DFT results

bare W(110), reaction Ru(C6H6)(chd) → C12H13Ru* + H* (by C-H scission; Ru(C6H6)(chd) = (benzene)(1,3-cyclohexadiene)ruthenium), 1.13 nm² cell / r2SCAN+rVV10 / Bader atomic charge of the W atom taking part in the reaction, at the transition state: 0.49 e / Bader atomic charge of the C atom taking part in the reaction, at the transition state: -0.41 e / Bader atomic charge of the H atom taking part in the reaction, at the transition state: -0.19 e